Computed values

compound & space group & system & method & result \\
\hline
Zr3Ti3Sn2Si & P-62m & Mo substituting for Zr, 1 in 9 & r2SCAN+rVV10 & density of states within about 0.4 eV of the Fermi level 0.512 states/eV per atom \\
CaNi3Sb2 & C2/m & - & PBEsol & density of states within about 0.4 eV of the Fermi level 0.731 states/eV per atom; shear modulus (Hill average) 27.95 GPa; Young's modulus (Hill average) 75.09 GPa; Poisson's ratio (Hill average) 0.343; longitudinal speed of sound in a polycrystal 4.101 km/s; transverse speed of sound in a polycrystal 2.002 km/s \\